Computed values

Formula  Case  Method  Remark  Result
m-Hf0.5Zr0.5O2 (P21/c)  clamped to the polar phase's (011) plane at -3% biaxial strain, in its own lowest orientation, one quasi-random Hf16Zr16O64 cell  r2SCAN+rVV10  not checked against measurements  orientationally averaged static dielectric constant, clamped cell 19.5; static permittivity normal to the film (at fixed strain, with its long axis at about 45° to the film's normal, its twofold axis in the film's plane and the normal within its acute angle) 17.9; average ion-clamped dielectric constant ε∞ 4.70; smallest principal component of the clamped static dielectric tensor 15.7; intermediate principal value of the clamped static dielectric tensor 19.5; largest principal static relative permittivity ε^S 23.3
Hf(NH3)(g) dissociating to Hf(g) and NH3(g)  -  PBE0-D3(BJ)//ωB97X-D3(BJ)  not checked against measurements; an atom's spin-orbit lowering may be too small  0 K bond dissociation energy 0.66 eV
clean Ti-terminated TiN(111) surface with an adsorbed Cu_6 cluster  unreacted with the surface  RPBE  the same calculation in r2SCAN+rVV10 missed its lab check; a larger cell may hold a lower, longer shape; the slab's magnetism may be an artefact  energy of the heaped or upright form less the flat-lying form 1.04 eV
SiO2-covered Si3N4 (model 2)  N atom (bonded to 1 H at 1.01 Å and 3 Si at 1.77 to 2.02 Å; 2.6 Å from the defect's centre; 3.0 Å into the amorphous Si3N4 from the interface) at an N dangling bond (backed by two Si) (charge -1; 1.3 Å into the amorphous Si3N4 from the interface) in a stack  HSE06 ΔSCF  atoms' shifts narrowly missed their lab check; one small model of the interface  N 1s core-electron binding energy shift (ΔCEBE), zeroed at the interior average of the amorphous Si3N4 film without the defect -0.67 eV
Ga-doped Si (Fd-3m, 3.12 at.% substitutional Ga, 1.5×10²¹ cm⁻³)  periodic array of neutral dopants, at the undoped r2SCAN lattice, no spin-orbit coupling  r²SCAN  not checked against measurements  εv − εF for the undoped host with a jellium background at matched hole concentration 0.394 eV
amorphous Al2O3 with 7.2 OH per nm²  reaction O-H* + AlMe2(OiPr) → O-AlMe2* + iPrOH (AlMe2(OiPr) = isopropoxodimethylaluminium) at a full inhibitor layer of aniline (bound by aniline + OH* → C6H6N* + H2O; 4.5 per nm²), less one molecule per cell,, 1.11 nm² cell, gas at 10 Pa  transition-state theory on r2SCAN+rVV10  not checked against measurements; an unconfirmed saddle; one patch of a glass that a learned potential made; the slab has a lower form; with estimated vibrations  log10 of the net rate per site in s⁻¹ at 150 °C, ignoring competing reactions -3.5; log10 of the net rate per site in s⁻¹ at 250 °C, ignoring competing reactions -3.9; log10 of the net rate per site in s⁻¹ at 350 °C, ignoring competing reactions -4.2
polar orthorhombic (Pca21) ZrO2 with Sb on 12.5% of the cation sites and compensating vacancies on 3.12% of the O sites  stress-free, one quasi-random Zr28Sb4O62 cell, uniform polarization reversal through the tetragonal structure  GGA-PBEsol  not checked against measurements; probably an upper bound  polarization switching barrier 32.7 meV per formula unit
polar Pca2₁ phase of ZrO2 with 3.12 cat.% Ba and compensating vacancies on 1.56% of O sites  (111) film at -1% biaxial strain, one quasi-random Zr31BaO63 cell, single domain, axis 1 the long one and 3 along the polarization as counted from fluorite  r2SCAN+rVV10  not checked against measurements  out-of-plane d33,f of a substrate-clamped film -3.54 pm/V